Computed values

Formula; Space group; System; Method; Result
Al2B6N5P3; #156; +2% uniaxial strain along [1-100]; DFT-r2SCAN; "median optical transition energy E_med 7.560 eV; energy relative to the unstrained structure 2.880 meV/atom; axial stress under uniaxial loading (tensile positive) 2.722 GPa"
C5H3BrN2O2; P1; at 4 GPa; r2SCAN+D3(BJ); median optical transition energy E_med 6.234 eV
InNbP2O8; #12; at 6 GPa; DFT-PBEsol; median optical transition energy E_med 4.434 eV
AgNaIn2Te4; #121; -; DFT-r2SCAN; median optical transition energy E_med 4.086 eV